First-principles data

[r2SCAN+rVV10] LiBaTeF (space group P4/nmm): G = 23 GPa, Young's modulus (Y) = 59 GPa